an SnS-type monolayer of GeSe (at -2% biaxial strain, relaxed from a polar start) was studied in PBEsol with spin-orbit coupling (remark: not checked against measurements), where its calculated band gap equals 0.49 eV. Within hybrid DFT (HSE06), a Mg-on-Si substitution in beta-trisilicon tetranitride (total magnetic moment 2 μB for q = 0 and 1 μB for q = -1) (remark: such energies were too low in their lab check) is found to have a photon energy of vertical emission on electron capture at charge 0, if radiative of 4.43 eV and a Franck-Condon photoionization energy for hole release from charge 0 of 1.34 eV. N2O on the (0001) surface of ruthenium was studied in detailed balance with unit sticking on optB88-vdW//rev-vdW-DF2 (remark: the same calculation in rev-vdW-DF2 missed its lab check on binding energies; some starts fell apart, so it may be short-lived), where its desorption rate constant at 200 °C, log10(k/s⁻¹) equals 3.7, its desorption rate constant at 300 °C, log10(k/s⁻¹) equals 5.9 and its desorption rate constant at 400 °C, log10(k/s⁻¹) equals 7.5. Within HSE06//r2SCAN+rVV10, the removal of one surface atom as AlCl3(g) on initially bare α-Al2O3(0001), after replacing 7.3 O per nm² by 2 Cl each (1.37 nm² cell) (remark: not checked against measurements; a rebuilt layer, which a real surface needn't reach; an upper bound) is found to have a lowest-energy removal cost among the sites examined, any ligands taken off the surface of 0.70 eV. an adlayer of iPr-amd on Ni-terminated δ-Ni2Si(100) (axes b < a < c) (1.57 nm² cell, iPr-amd: N,N'-diisopropylacetamidinate) was studied in r2SCAN+rVV10//rev-vdW-DF2 (remark: not checked against measurements), where its mean formation energy per adsorbate at 0.6 per nm², referenced to CH4(g), NH3(g) and H2(g) equals 5.69 eV, its mean formation energy per adsorbate at 1.3 per nm², referenced to CH4(g), NH3(g) and H2(g) equals 5.71 eV and its mean formation energy per adsorbate at 1.9 per nm², referenced to CH4(g), NH3(g) and H2(g) equals 6.05 eV. The reaction O-H* + Hf(NMe2)4 → O-Hf(NMe2)3* + HNMe2 (Hf(NMe2)4 = tetrakis(dimethylamido)hafnium) at a full inhibitor layer of ethanol (bound by EtOH + OH* → C2H5O* + H2O; 3.4 per nm²), less one molecule per cell, on amorphous MoO3 with 4.1 OH per nm² (a model of molybdenum's native oxide) (1.46 nm² cell, gas at 10 Pa) was studied in transition-state theory on HSE06-D3(BJ)//r2SCAN+rVV10 (remark: not checked against measurements; its electronic state is in doubt; may be too low, as electrons probably enter the slab's coarsely sampled conduction band; one patch of a glass that a learned potential made; with estimated vibrations), where its Arrhenius-form activation energy for release of the gaseous product from the surface at 250 °C equals 0.91 eV and its log10(k_des/s⁻¹) of the gaseous product at 250 °C equals 10.0. A Si-on-Al substitution in wurtzite aluminium nitride (P63mc, #186) (defect charge +1, conc. 1E20 cm-3, temp. 300 K, relaxation-time approx., w/o free-carrier scattering) was studied in PBEsol (partly with r2SCAN force constants) + T-matrix and Boltzmann transport (remark: the same calculation in r2SCAN missed its lab check on dopants that give free carriers; the defect's scattering is probably a little low), where its cut-off frequency below which phonon modes account for 50% of the lattice heat conduction equals 4.7 THz and its cutoff phonon mean free path for 50% accumulation of κ_lat equals 290 nm. the gas-phase dissociative electron attachment e⁻ + V(NEtMe) → V + NEtMe⁻ was studied in ωB97M-V//ωB97X-D3(BJ) (remark: not checked against measurements; a ground state's spin is unsure), where its thermodynamic threshold (T = 0 K) equals 2.18 eV. vacancy-compensated Ca-doped HfO2 in the antipolar Pbca structure, 3.12% Ca on cation sites, 1.56% V_O on O sites (epitaxially strained to the (111) plane of the polar phase at +1% biaxial strain, in its own lowest-energy orientation, single Hf31CaO63 SQS) was studied in DFT (LDA) (remark: not checked against measurements), where its energy referenced to the polar Pca21 film equals -11.1 meV per formula unit. A surface Si atom (bonded to 3 Si, and to Co of the adsorbate; 0.2 Å below the adsorbate-free surface's top heavy atom) beside intact adsorbed CoCp(CO)2 on clean (100) surface of silicon with p(2×2) ordering of buckled dimers (adsorbed at a surface density of 0.85 × 10¹⁴ per cm²) was studied in r2SCAN ΔSCF on r2SCAN+rVV10 geometries (remark: its lab check passed, but had no case like this; partly dissociated, with a bond stretched by over 18%), where its silicon 2p3/2 ionisation energy referred to the adsorbate-free surface's vacuum level after calibration against a single measured line equals 103.89 eV, its Si 2p3/2 binding energy shift relative to the substrate peak equals -0.36 eV, its Si 2p3/2 BE shift from the substrate line (initial-state part only) equals -0.33 eV and its final-state relaxation term in BE(Si 2p3/2) − BE(substrate Si 2p3/2) equals -0.03 eV. The reaction SnCl4 → SnCl3* + Cl* on Ge(100)-(2×1) with H-Ge-Ge-H surface dimers (one H per dimer atom) (surface cell area 1.28 nm²) was studied in rev-vdW-DF2//r2SCAN+rVV10 (remark: r2SCAN+rVV10 missed its lab check on barriers; a lower path may exist), where its transition-state energy relative to the adsorbed state equals 1.22 eV and its transition-state energy relative to the separated reactants equals 0.85 eV. AlH(CH3)2Br(ads) → Al(CH3)2Br(ads) + H(ads) on Al-terminated Al3Ti(110) was studied in harmonic transition-state theory on optB88-vdW//rev-vdW-DF2 (remark: the same calculation in rev-vdW-DF2 missed its lab check on barriers; an adsorbate has partly split), where its log10 of the reverse rate coefficient in s⁻¹ per surface site at 300 °C, for unit coverages of the reacting species equals 12.5. A Cl atom (in Cl3Hf; bonded to Hf) of the adsorbed product of the step HfCl4 → HfCl3* + Cl* on ZrO2(-111) (monoclinic, clean surface) (adsorbed at a surface density of 0.75 × 10¹⁴ per cm²) was studied in PBEsol ΔSCF on r2SCAN+rVV10 geometries (remark: its lab check passed, but had no case like this; the product may have lower forms), where its chlorine 2p3/2 ionisation energy referred to the adsorbate-free surface's vacuum level after calibration against a single measured line equals 204.41 eV. The Cl interstitial in rutile germanium(IV) oxide (P42/mnm, #136) (atoms exchanged with reservoirs of the pure elements) was studied in hybrid DFT (HSE06) (remark: a lower state may be missing; not checked against measurements), where its defect formation energy E^f for a mid-gap Fermi level equals 8.13 eV, its most stable charge state with the Fermi level at midgap equals 1 e, its formation energy at the VBM for charge state +3 equals 3.67 eV, its formation energy at the VBM for charge state +1 equals 6.22 eV and its formation energy at the VBM for charge state -1 equals 12.85 eV. Within HSE06 on r2SCAN geometries, a Zn atom (bonded to 5 O; 2.86 Å from the defect) at interstitial H (charge -1; as a hydroxyl; nearest metals Zn at 2.5 Å, Zn at 2.6 Å, In at 2.7 Å, In at 2.8 Å and Zn at 2.9 Å) in a-In–Ga–Zn–O with cation ratio In:Ga:Zn = 1:1:4 (remark: such values missed their lab check; a learned potential made the glass; it may ionize in a larger cell; metals trap two of the electrons, and in HSE06 such forms are almost never as stable as charge +1) is found to have a ⁶⁷Zn quadrupolar coupling constant C_Q of -10.6 MHz. Ca5Si3 (I4/mcm, #140) (r2SCAN-optimized geometry) was studied in r2SCAN + Boltzmann transport with a constant relaxation time (remark: this method missed its lab check on Hall coefficients for a constant mean free path; the structure isn't fully relaxed; the mean Hall coefficient's sign depends on the scattering that is assumed), where its ordinary low-field Hall coefficient RH for B ∥ a at 295 K (negative for electrons) equals -143 ×10⁻¹⁰ m³/C, its ordinary part of the weak-field Hall coefficient at 295 K for H//c (RH < 0 if electron-like) equals -209 ×10⁻¹⁰ m³/C and its ordinary RH at 295 K (low-field limit, directional average, negative if electron-like) equals -165 ×10⁻¹⁰ m³/C. Within r2SCAN+rVV10, rutile TiO2 with 2 Ti replaced by Sc and 1 oxygen vacancy in a supercell of 8 formula units (most stable of the arrangements considered, (110) epilayer, -2% equibiaxial strain, symmetry Imm2) (remark: not checked against measurements; for one orientation of the dopants) is found to have an effective number of nearest neighbors around Sc of 5.8, a maximum displacement d_max of Sc from its ideal site of 0.14 Å and a maximum displacement d_max of O from its ideal site of 0.16 Å. A Zn atom (bonded to 4 O at 1.90 to 2.05 Å) in a-InGaZnO4 (low density, 4.75 g/cc) (defect-free, melt-quenched sample 7) was studied in r2SCAN with semicore states (remark: such values missed their lab check; a learned potential made the glass), where its ⁶⁷Zn quadrupolar coupling constant C_Q equals 24.3 MHz. Within DFT (r2SCAN), N on O's site next to Ti on Hf's site in monoclinic HfO2 (P21/c) (charge +2, at a 3-fold site of O, C1 symmetry, atom: the defect's N, with 1 O, 1 Ti and 1 Hf as neighbours) is found to have a maximum eigenvalue of the atom's 3×3 on-site Hessian block (all other atoms frozen) of 29.6 eV/Å², an intermediate principal value of the onsite force-constant tensor Φii (all other atoms clamped) of 16.3 eV/Å² and an on-site force constant along the softest direction (all other atoms fixed) of 7.05 eV/Å². polar orthorhombic (Pca21) Hf0.5Zr0.5O2 with Y on 6.25% of the cation sites and compensating vacancies on 1.56% of the O sites (clamped to the polar phase's (111) plane at -2% biaxial strain, in its own lowest orientation, one quasi-random Hf15Zr15Y2O63 cell) was studied in DFT (LDA) (remark: not checked against measurements), where its shortest pseudocubic lattice parameter equals 4.989 Å, its length of the middle pseudocubic axis equals 5.015 Å and its longest edge of the pseudocubic cell equals 5.157 Å. gaseous In(allyl)3⁺ (doublet, cation of: tris(allyl)indium) was studied in ωB97X-D3(BJ), where its center-to-ligand d_min(In–C) equals 2.120 Å, its center-to-ligand d_max(In–C) equals 4.015 Å, its smallest allyl-In-allyl angle equals 79 degrees and its largest allyl-In-allyl angle equals 157 degrees. Co/Si-terminated CoSi(100) with one Co atom 0.1 Å below the surface replaced by As was studied in RPBE on rescaled rev-vdW-DF2 geometries (remark: the same calculation in rev-vdW-DF2 missed its lab check on pure metals; the clean slab may be magnetic; metastable, as the impurity lies lower away from the site), where its E_sub (As from AsH3(g) − 3/2 H2(g), Co to FM bulk Co) equals 0.05 eV. monoclinic ZrO2, space group P21/c, doped with calcium (3.12% of cation sites) and containing 1.56% compensating oxygen vacancies (epitaxially strained to the (001) plane of the polar phase at -2% biaxial strain, in its own lowest-energy orientation, single Zr31CaO63 SQS) was studied in DFT (r2SCAN) (remark: not checked against measurements), where its shortest pseudocubic lattice parameter equals 4.974 Å, its length of the middle pseudocubic axis equals 5.182 Å and its longest edge of the pseudocubic cell equals 5.410 Å. Within HISS, O at an interstitial site in amorphous In-Ga oxide (In:Ga = 1:1 at. ratio) (at a site where it rests at charge 0 as a peroxide ion, with O bonded to In at 2.24 Å, In at 2.39 Å, In at 2.63 Å, and O bonded to In at 2.13 Å, In at 2.17 Å, Ga at 2.34 Å) (remark: a learned potential made the glass; not checked against measurements, and a related check on crystals missed; one site in one model) is found to have a transition level (0/2-) below Ec of 1.46 eV and a transition level (0/2-) above Ev of 2.11 eV.